Computed values

DFT-HSE06 predicts that a (100) film of Ti2ZnAl3 (about 8 Å thick (on the ordered crystal's own axes), with In for the outermost Al) has an average DOS within approximately ±0.2 eV of the Fermi level of 0.413 states/eV per atom.

rev-vdW-DF2 gives a sheet of CrOCl in Pmmn (2 layers) an EA of 5.2 eV.

DFT-HSE06 gives the (100) surface of KNa2P in Pmmn (19.6 Å film) an average nearest-neighbour interatomic distance of 2.994 angstrom, an extent of the slab's atomic coordinates along the surface normal of 17.49 angstrom and a separation of the closest pair of atoms of 2.747 angstrom.

DFT (LDA) gives Sc-site Zr in a sheet of ScInS3 (1 in 4) a computed largest energy gap near the Fermi level of 1.290 eV and a computed HOMO-LUMO energy gap ΔEHL of 0.000 eV.

r2SCAN+SOC gives Pd3Al (101) in I4/mcm (8.9 Å film) an average DOS within approximately ±0.2 eV of the Fermi level of 0.388 states/eV per atom.

DFT-r2SCAN predicts that BaCuGa3 (100) in I4mm (6.6 Å film) has an average DOS within approximately ±0.2 eV of the Fermi level of 0.570 states/eV per atom.

r2SCAN-L gives a neutral As vacancy defect in CaAsP2 in P-1 (32-atom cell, from the pure elements) (remark: doubtful: it includes the strain energy of another functional's geometry) a formation energy of 1.1 eV.

DFT-r2SCAN gives ordered HgSe0.2Te0.8 (100) in I-4 (10.2 Å film) a specific surface energy of 0.2 J m⁻².